Computed values

We ran DFT (r2SCAN) on RuO2 (space group No. 136) (rutile-type structure, shear on (010) along [001], other stresses relaxed) (remark: run without spin, though a magnetic state lies lower at the highest stress; past the first instability in r2SCAN) and found that its length of the most stretched Ru–O bond at 26.2% shear strain is 2.083 Å and its length of the most stretched Ru–O bond at 27.1% shear strain is 2.090 Å.